{"formula": "O vacancy with added N near the amorphous HfO2/amorphous In2O3 interface", "case": "1.0 Å into the a-HfO2 from interface 1", "xc": "HISS", "remark": "one site in one model; a metastable level in HSE06; the same calculation in HSE06 missed its lab check", "+1/0 CTL referenced to the VBM of amorphous In2O3 [eV]": 2.10, "0/-1 CTL referenced to the VBM of amorphous In2O3 [eV]": 2.08}